DFT results

r²SCAN+rVV10 gives 2D In2Se3 (monolayer, structure type α-In2Se3) (at +4% biaxial strain, uniform polarization reversal at fixed lattice, starting with the fourfold metal below and sixfold above, s is the path length over all atoms) (remark: not checked against measurements) a height of the middle anion above the metals' mean at s = 2.16 Å of 0.09 Å and a height of the middle anion above the metals' mean at s = 2.46 Å of 0.00 Å.